1. (010)-oriented beta-LiAsSe2 surface, d_slab = 10.8 Å: PET-OMAD-S (machine-learned potential) specific surface energy 0.2 J m-2
2. (11-20)-oriented wurtzite indium arsenide surface, d_slab = 12.9 Å: DFT (PBEsol) specific surface energy 0.5 J m-2 [measured: InAs (F-43m): surface energy 0.43 J/m² (single crystal, (110) face, indentation)]